Computed values

orthorhombic Ti$_2$WAl$_3$ (Cmmm) | MS2 | computed E$_{gap}$: 0.00 eV
Pd3FeCu2 (P4/mmm) | HSE | formation energy from the elements: -0.32 eV per atom
beta-Al2TiO5 (Cmcm) | HLE16 | computed E$_{gap}$: 2.88 eV
monoclinic ordered In$_{0.75}$Al$_{0.25}$Sb$_{0.75}$As$_{0.25}$ (Cm), uniaxial [100] strain of -0.5% | GGA-PBEsol | energy difference ΔE with respect to the unstrained lattice: 0.153 meV per atom | uniaxial normal stress (compression negative): -0.299 GPa